Computed values

CdI2-type SiS2 | PET-MAD-S 1.6 (machine-learned potential) (remark: doubtful: it includes the strain energy of another functional's geometry) | energy relative to the P6322 structure: -156.1 meV/atom